Calculated properties

- Tl3MnSn2Te6 (C2/m): r2SCAN+rVV10 product of resistivity and electron mean free path along the least favourable axis 34.5 ×10⁻¹⁶ Ω m², spin polarisation of the current 31 %
- Ba2Pt2In (C2/c): r²SCAN product of resistivity and electron mean free path along the least favourable axis 79.1 ×10⁻¹⁶ Ω m²
- ZrCoGa (P-62m): r²SCAN product of resistivity and electron mean free path along the least favourable axis 78.8 ×10⁻¹⁶ Ω m²
- NbNi5Cu2 (I4/mmm): r²SCAN product of resistivity and electron mean free path along the least favourable axis 21.5 ×10⁻¹⁶ Ω m²
- ZnZr6N4 (Cmcm): r²SCAN product of resistivity and electron mean free path along the least favourable axis 44.4 ×10⁻¹⁶ Ω m²
- Mn7GeN2 (P4/mmm): r²SCAN product of resistivity and electron mean free path along the least favourable axis 18.2 ×10⁻¹⁶ Ω m², spin polarisation of the current -1 %
- YPt4ZnAl2 (R-3m): r²SCAN product of resistivity and electron mean free path along the least favourable axis 34.3 ×10⁻¹⁶ Ω m²
- Ca2Pt4Sn3Sb (P-4m2): r²SCAN product of resistivity and electron mean free path along the least favourable axis 81.6 ×10⁻¹⁶ Ω m²
- YTiSn (P4/nmm): r²SCAN product of resistivity and electron mean free path along the least favourable axis 67.8 ×10⁻¹⁶ Ω m², spin polarisation of the current -22 %
- BaSi2 (P6/mmm): r²SCAN product of resistivity and electron mean free path along the least favourable axis 34.7 ×10⁻¹⁶ Ω m²
- LaMoB3 (P21/m): r²SCAN product of resistivity and electron mean free path along the least favourable axis 31.2 ×10⁻¹⁶ Ω m²
- BiSb2 (Cm): r2SCAN+rVV10 product of resistivity and electron mean free path along the least favourable axis 353 ×10⁻¹⁶ Ω m²
- BaSr3Ir (Cmc21): r2SCAN+rVV10 product of resistivity and electron mean free path along the least favourable axis 56.8 ×10⁻¹⁶ Ω m², spin polarisation of the current -15 %
- Ta2CSe2 (P-3m1): r2SCAN+rVV10 product of resistivity and electron mean free path along the least favourable axis 554 ×10⁻¹⁶ Ω m²
- IrNb4S8 (P63/mmc): r²SCAN product of resistivity and electron mean free path along the least favourable axis 60.7 ×10⁻¹⁶ Ω m²
- Nb6MoPt (I4/mmm): r²SCAN product of resistivity and electron mean free path along the least favourable axis 15.4 ×10⁻¹⁶ Ω m²